Calculated properties

Task: estimate the a collision-limit estimate on PBE0-D3(BJ) result for the gas-phase reaction ScEt3 → ScEt2 + Et (remark: not checked against measurements).
Answer: log10 of the upper-bound first-order rate constant (s⁻¹) in the high-pressure limit at 200 °C -10.4, log10 of the upper-bound first-order rate constant (s⁻¹) in the high-pressure limit at 300 °C -5.2 and log10 of the upper-bound first-order rate constant (s⁻¹) in the high-pressure limit at 400 °C -1.6

Q: What does a collision-limit estimate on ωB97M-V//PBE0-D3(BJ) give for the gas-phase reaction [Cd(NEtMe)2]2 → 2 Cd(NEtMe)2 (remark: not checked against measurements)?
A: The log10 of the upper-bound first-order rate constant (s⁻¹) in the high-pressure limit at 200 °C is 3.6, the log10 of the upper-bound first-order rate constant (s⁻¹) in the high-pressure limit at 300 °C is 6.5 and the log10 of the upper-bound first-order rate constant (s⁻¹) in the high-pressure limit at 400 °C is 8.6.

Task: estimate the a collision-limit estimate on ωB97M(2)//PBE0-D3(BJ) result for the gas-phase reaction SiI3 → SiI2 + I (remark: not checked against measurements).
Answer: log10 of the upper-bound first-order rate constant (s⁻¹) in the high-pressure limit at 200 °C 0.4, log10 of the upper-bound first-order rate constant (s⁻¹) in the high-pressure limit at 300 °C 3.2 and log10 of the upper-bound first-order rate constant (s⁻¹) in the high-pressure limit at 400 °C 5.2

Q: What does a collision-limit estimate on ωB97M-V//PBE0-D3(BJ) give for the gas-phase reaction TiMeCl3 → TiMeCl2 + Cl (remark: not checked against measurements)?
A: The log10 of the upper-bound first-order rate constant (s⁻¹) in the high-pressure limit at 200 °C is -25.7, the log10 of the upper-bound first-order rate constant (s⁻¹) in the high-pressure limit at 300 °C is -18.2 and the log10 of the upper-bound first-order rate constant (s⁻¹) in the high-pressure limit at 400 °C is -13.0.

Q: What does a collision-limit estimate on ωB97M-V//PBE0-D3(BJ) give for the gas-phase reaction PtI3 → PtI2 + I (remark: not checked against measurements; unsure, as CCSD(T) disagrees; spin-orbit coupling is treated only roughly)?
A: The log10 of the upper-bound first-order rate constant (s⁻¹) in the high-pressure limit at 200 °C is 2.6, the log10 of the upper-bound first-order rate constant (s⁻¹) in the high-pressure limit at 300 °C is 4.7 and the log10 of the upper-bound first-order rate constant (s⁻¹) in the high-pressure limit at 400 °C is 6.2.

Task: estimate the a collision-limit estimate on PBE0-D3(BJ) result for the gas-phase reaction Ga(dmap) → Ga + dmap (dmap: 1-dimethylamino-2-propoxo) (remark: not checked against measurements).
Answer: log10 of the upper-bound first-order rate constant (s⁻¹) in the high-pressure limit at 200 °C -27.9, log10 of the upper-bound first-order rate constant (s⁻¹) in the high-pressure limit at 300 °C -20.0 and log10 of the upper-bound first-order rate constant (s⁻¹) in the high-pressure limit at 400 °C -14.5

Task: estimate the a collision-limit estimate on PBE0-D3(BJ) result for the gas-phase reaction Ru(iPrCp)2 → Ru(iPrCp) + iPrCp (remark: not checked against measurements).
Answer: log10 of the upper-bound first-order rate constant (s⁻¹) in the high-pressure limit at 200 °C -40.7, log10 of the upper-bound first-order rate constant (s⁻¹) in the high-pressure limit at 300 °C -29.5 and log10 of the upper-bound first-order rate constant (s⁻¹) in the high-pressure limit at 400 °C -21.7

Q: What does a collision-limit estimate on ωB97M(2)//PBE0-D3(BJ) give for the gas-phase reaction Zn(Me-amd)2 → Zn(Me-amd) + Me-amd (Me-amd: N,N'-dimethylacetamidinato) (remark: not checked against measurements)?
A: The log10 of the upper-bound first-order rate constant (s⁻¹) in the high-pressure limit at 200 °C is -20.4, the log10 of the upper-bound first-order rate constant (s⁻¹) in the high-pressure limit at 300 °C is -13.3 and the log10 of the upper-bound first-order rate constant (s⁻¹) in the high-pressure limit at 400 °C is -8.3.

Task: estimate the a collision-limit estimate on PBE0-D3(BJ) result for the gas-phase reaction V(O)Me3 → V(O)Me2 + Me (remark: not checked against measurements).
Answer: log10 of the upper-bound first-order rate constant (s⁻¹) in the high-pressure limit at 200 °C -6.9, log10 of the upper-bound first-order rate constant (s⁻¹) in the high-pressure limit at 300 °C -2.5 and log10 of the upper-bound first-order rate constant (s⁻¹) in the high-pressure limit at 400 °C 0.6

Task: estimate the a collision-limit estimate on r2SCAN-D4//PBE0-D3(BJ) result for the gas-phase reaction AlCl3 → AlCl2 + Cl (remark: not checked against measurements).
Answer: log10 of the upper-bound first-order rate constant (s⁻¹) in the high-pressure limit at 200 °C -34.9, log10 of the upper-bound first-order rate constant (s⁻¹) in the high-pressure limit at 300 °C -25.8 and log10 of the upper-bound first-order rate constant (s⁻¹) in the high-pressure limit at 400 °C -19.5

Q: What does a collision-limit estimate on ωB97M-V//PBE0-D3(BJ) give for the gas-phase reaction InH2(NiPr2) → InH2 + NiPr2 (remark: not checked against measurements)?
A: The log10 of the upper-bound first-order rate constant (s⁻¹) in the high-pressure limit at 200 °C is -10.0, the log10 of the upper-bound first-order rate constant (s⁻¹) in the high-pressure limit at 300 °C is -5.0 and the log10 of the upper-bound first-order rate constant (s⁻¹) in the high-pressure limit at 400 °C is -1.5.

Task: estimate the a collision-limit estimate on r2SCAN-D4//PBE0-D3(BJ) result for the gas-phase reaction WCl5(SMe2) → WCl5 + Me2S (remark: not checked against measurements; spin-orbit coupling is treated only roughly).
Answer: log10 of the upper-bound first-order rate constant (s⁻¹) in the high-pressure limit at 200 °C 8.3, log10 of the upper-bound first-order rate constant (s⁻¹) in the high-pressure limit at 300 °C 10.0 and log10 of the upper-bound first-order rate constant (s⁻¹) in the high-pressure limit at 400 °C 11.2

Q: What does a collision-limit estimate on PBE0-D3(BJ) give for the gas-phase reaction PH2(OtBu) → PH2 + OtBu (remark: not checked against measurements)?
A: The log10 of the upper-bound first-order rate constant (s⁻¹) in the high-pressure limit at 200 °C is -15.5, the log10 of the upper-bound first-order rate constant (s⁻¹) in the high-pressure limit at 300 °C is -9.5 and the log10 of the upper-bound first-order rate constant (s⁻¹) in the high-pressure limit at 400 °C is -5.3.

Task: estimate the a collision-limit estimate on ωB97M-V//PBE0-D3(BJ) result for the gas-phase reaction Mo(C2H4)(CO)5 → Mo(CO)5 + C2H4 (remark: not checked against measurements).
Answer: log10 of the upper-bound first-order rate constant (s⁻¹) in the high-pressure limit at 200 °C 5.1, log10 of the upper-bound first-order rate constant (s⁻¹) in the high-pressure limit at 300 °C 7.4 and log10 of the upper-bound first-order rate constant (s⁻¹) in the high-pressure limit at 400 °C 8.9

Task: estimate the a collision-limit estimate on PBE0-D3(BJ) result for the gas-phase reaction AlCpCl2 → AlCpCl + Cl (remark: not checked against measurements).
Answer: log10 of the upper-bound first-order rate constant (s⁻¹) in the high-pressure limit at 200 °C -34.0, log10 of the upper-bound first-order rate constant (s⁻¹) in the high-pressure limit at 300 °C -25.1 and log10 of the upper-bound first-order rate constant (s⁻¹) in the high-pressure limit at 400 °C -18.9

Task: estimate the a collision-limit estimate on r2SCAN-D4//PBE0-D3(BJ) result for the gas-phase reaction NH2I → NHI + H (remark: not checked against measurements).
Answer: log10 of the upper-bound first-order rate constant (s⁻¹) in the high-pressure limit at 200 °C -24.6, log10 of the upper-bound first-order rate constant (s⁻¹) in the high-pressure limit at 300 °C -17.4 and log10 of the upper-bound first-order rate constant (s⁻¹) in the high-pressure limit at 400 °C -12.3